[PET-OMat-S+D3(BJ) (machine-learned potential)] Mg1 Mn2 O8 in P3̄m1, no. 164, 2D sheet, 3 layers: cleavage energy = 0.21 J m-2
[HSE06+D3] Pt1 Se2 in R3̄m, no. 166, 2D sheet, 1 layer: cleavage energy = 0.29 J m-2
[r2SCAN+D3(BJ)] Br1 Ga1 S1 in Pmn2₁, no. 31, 2D sheet, 2 layers: cleavage energy = 0.23 J m-2
[rVV10] S1 Si1 in Cmc2₁, no. 36, 2D sheet, 1 layer: cleavage energy = 0.32 J m-2
[rVV10] TeAsI in P21/m, sheet, 2 layers: cleavage energy = 0.36 J m-2
[r2SCAN+rVV10] 4H(a)-TaSe₂, 2D sheet, 2 layers: cleavage energy = 0.39 J m-2
[r2SCAN+D3(BJ)] S4 Se2 Sn3 in P1̄, no. 2, 2D sheet, 1 layer: cleavage energy = 0.28 J m-2
[r2SCAN+D3(BJ)] Hf1 Nb2 Te6 in C2/m, no. 12, 2D sheet, 1 layer: cleavage energy = 0.32 J m-2